When Mo substituting for Ta in TaCr2 (Fd-3m) (1 in 8) is calculated with LAK (remark: doubtful: it includes the strain energy of another functional's geometry), the substitution energy is 0.89 eV.